Simulation summary

ZnLuAlS4 [I-4] | DFT (PBEsol) | formation energy from the elements: -1.22 eV per atom
Y2Co8SiGe [Immm] | PET-OMat-S (machine-learned potential) | formation energy from the elements: -0.30 eV per atom
SrMgGa4 [P-6m2] | hybrid DFT (HSE06) (remark: doubtful: it includes the strain energy of another functional's geometry) | formation energy from the elements: -0.34 eV per atom
KVCl6 [F-43m] | DFT (PBEsol) | formation energy from the elements: -1.28 eV per atom
CaIr2In2 [I4/mmm], started as Fmmm | rMS-RPBEl | formation energy from the elements: -0.24 eV per atom
CaAuP [P6_3/mmc] | DFT (r2SCAN) | formation energy from the elements: -1.01 eV per atom
Ba2SrCaS4 [Imma] | hybrid DFT (HSE06) | formation energy from the elements: -2.26 eV per atom
WTe2 [P6_3mc] | r2SCAN+rVV10 | formation energy from the elements: 0.12 eV per atom [measured: WTe2 (Pmn21): formation enthalpy -38 kJ/mol (single crystal, 298.15 K, fluorine combustion calorimetry)]
SrP [C2/m] | DFT (LDA) (remark: doubtful: it includes the strain energy of another functional's geometry) | formation energy from the elements: -0.95 eV per atom
HfZrTaO6 [I4mm] | DFT (LDA) (remark: doubtful: it includes the strain energy of another functional's geometry) | formation energy from the elements: -3.46 eV per atom
Zn2SnPbAs4 [Ama2] | DFT (r2SCAN) | formation energy from the elements: -0.18 eV per atom
Ti9Cd3CN2 [P-3m1] | MACE-MPA-0 (machine-learned potential) | formation energy from the elements: -0.67 eV per atom
SrLa2Cu3Ag3 [P-62m] | WC (remark: doubtful: it includes the strain energy of another functional's geometry) | formation energy from the elements: -0.13 eV per atom
Cd3ZnTe2Se2 [Cm], P1 order with 50% unlike pairs | mBEEF (remark: doubtful: it includes the strain energy of another functional's geometry) | formation energy from the elements: -0.60 eV per atom
Nb3TaCo4 [P4/mmm] | DFT (r2SCAN) | formation energy from the elements: -0.16 eV per atom
Ca2Ir4LiSi3 [P-4m2] | TPSS (remark: doubtful: it includes the strain energy of another functional's geometry) | formation energy from the elements: -0.74 eV per atom
TaCu [R-3m] | DFT (r2SCAN) | formation energy from the elements: 0.31 eV per atom
Fe3C2 [Cmcm] | optPBE-vdW (remark: doubtful: it includes the strain energy of another functional's geometry) | formation energy from the elements: 0.16 eV per atom
Pb2Hg2S3Te [R3m] | DFT (PBEsol) | formation energy from the elements: -0.18 eV per atom
AgInSe2 [Imma] | DFT (r2SCAN) | formation energy from the elements: -0.44 eV per atom [measured: AgInSe2 (I-42d): formation enthalpy -241.8 kJ/mol]
AlPd3 [Pm-3m] | RPA@PBEsol (remark: doubtful: it includes the strain energy of another functional's geometry) | formation energy from the elements: -0.64 eV per atom
Ni2CuPb [Pmmn] | DFT (PBEsol) | formation energy from the elements: 0.12 eV per atom
211 MAX phase Ta2AlC | DFT (PBEsol) | formation energy from the elements: -0.58 eV per atom
PbSi7C2 [Cm] | DFT (r2SCAN) | formation energy from the elements: 0.33 eV per atom
Al5NPAs3 [Imm2] | DFT (PBEsol) | formation energy from the elements: -0.49 eV per atom
Heusler VCo2Sn | DFT (LDA) (remark: doubtful) | formation energy from the elements: -0.12 eV per atom
CaAuZn2Ge [I4mm] | hybrid DFT (HSE06) | formation energy from the elements: -0.47 eV per atom
Au3InSbBi [P21/m] | rMS-RPBEl (remark: doubtful: it includes the strain energy of another functional's geometry) | formation energy from the elements: -0.09 eV per atom
Ti2FeIrCo2Al2 [P-4m2] | DFT (PBEsol) | formation energy from the elements: -0.71 eV per atom
Sc3Cu4 [I4/mmm] | hybrid DFT (HSE06) | formation energy from the elements: -0.22 eV per atom
SrCuNiP2 [F222], F222 order | optPBE-vdW (remark: doubtful: it includes the strain energy of another functional's geometry) | formation energy from the elements: -0.67 eV per atom
CN [Pnnm] | RPA@r2SCAN | formation energy from the elements: 0.45 eV per atom